Simulation summary

| Compound | Symmetry | System | observed | Functional | Remark | Result |
|---|---|---|---|---|---|---|
| TiTaAl$_{4}$ | Amm2 | (010) facet, t$_{film}$ = 5.8 Å | - | r2SCAN meta-GGA | - | electron work function 4.34 eV |
| HInO$_{2}$ | Pmn2$_{1}$ | (100) facet, t$_{film}$ = 6.7 Å | - | r²SCAN+rVV10 | - | surface energy γ 1.48 J m⁻² |
| TiMoN$_{2}$ | P$\bar{6}$ | - | - | DFT-LDA | - | density of states within about 0.4 eV of the Fermi energy 0.305 states/eV per atom |
| CdO | Fm$\bar{3}$m | (001) facet, t$_{film}$ = 9.4 Å | bulk CdO (Fm-3m): optical gap 2.5 eV | RPBE | - | calculated electronic band gap 0.00 eV |
| Ba$_{2}$CuO$_{3}$ | Immm | - | - | DFT (PBEsol) | - | density of states within about 0.2 eV of the Fermi energy 0.114 states/eV per atom |
| NaFeAs | P4/nmm | - | - | WC | - | density of states within about 0.2 eV of the Fermi energy 0.535 states/eV per atom |
| MnP | - | (001) film, about 9 Å thick, with As for the outermost P | - | r²SCAN+rVV10 | doubtful: the cells may be in different spin or electronic states, so their differences needn't come from the stated change | net spin moment 0.99 Bohr magnetons per atom |
| Ga$_{2}$Al$_{2}$AsSb$_{3}$ | R3m | $\mathrm{Cd_{Al}}$ (site 1 of 2), substituted fraction x = 1/8 | - | DFT-LDA | - | density of states within about 0.4 eV of the Fermi energy 0.123 states/eV per atom |
| IrNi$_{3}$Ge$_{2}$Si$_{2}$ | Pm | - | - | MACE-MPA-0 (machine-learned potential) | - | formation energy -0.43 eV atom⁻¹ |
| Hf$_{4}$PtCd | C2/m | - | - | DFT (PBEsol) | - | shortest interatomic distance d$_{min}$ 2.856 Å |
| HfZrN$_{2}$ | P4/mmm | (110) facet, t$_{film}$ = 6.9 Å | - | DFT (PBEsol) | - | calculated electronic band gap 0.00 eV |
| In$_{6}$PAs$_{3}$Sb$_{2}$ | P3m1 | - | - | DFT (PBE) | - | cell length a 4.440 Å; c 21.80 Å |
| Zr2NbCN2 | Imm2 | (010) surface, 6.8 Å film | - | r2SCAN meta-GGA | - | electron work function 2.70 eV |
| InGa$_{3}$O$_{6}$ | R3 | $\mathrm{V_{Ga}}^{0}$ (site 1 of 3), vs. pure elements, 40 atoms/cell | - | r2SCAN meta-GGA | - | ΔE$_{f}$ 9.39 eV |
| W$_{3}$MoSe$_{4}$Te$_{4}$ | Pm | $\mathrm{Mo_{W}}^{0}$ (next to 2 Se, 4 Te and 2 W), 24 atoms/cell | - | DFT-LDA | - | calculated highest occupied to lowest unoccupied eigenvalue gap 0.000 eV |
| CV$_{2}$ | P$\bar{3}$m1 | with +2.25% equibiaxial strain applied parallel to (0001) | - | r2SCAN meta-GGA | - | density of states within about 0.4 eV of the Fermi energy 0.584 states/eV per atom |